[r²SCAN+rVV10] NiAuSn₈Sb₁₀ in Cmmm, no. 65 (remark: doubtful: it includes the strain energy of another functional's geometry): excess enthalpy over a mechanical mixture of I4/mmm AuSn₄Sb₅ and I4/mmm NiSn₄Sb₅ = 2.539 meV/atom